Ba2ZrSnO6 (space group P4/mmm), -1.5% uniaxial deformation along [001] by DFT-PBEsol -> unit-cell edge length a 4.180 Å, c-axis length 8.136 Å, D_calc 6.782 g/cm³, average nearest-neighbor distance 2.226 Å, d_min(Zr–first shell) 2.053 Å, largest Zr–ligand distance in the first coordination shell 2.090 Å